First-principles data

HSE06 gives tetragonal Pt3CaSi (I4mm) (remark: without LO-TO splitting) a highest zone-center phonon of 476 cm-1.

EAM (force field) predicts that orthorhombic NiZr3 (Cmcm) (remark: doubtful: it relaxed to a cell whose proportions differ from the given one's by over 8%; without LO-TO splitting) has a highest zone-center phonon of 237 cm-1.

PBEsol predicts that tetragonal NiPtRhW (I-4m2) (remark: without LO-TO splitting) has a highest zone-center phonon of 231 cm-1.

PET-OMAD-S (machine-learned potential) gives Sc2PtPdGa4 (Amm2) (remark: without LO-TO splitting) a highest zone-center phonon of 235 cm-1.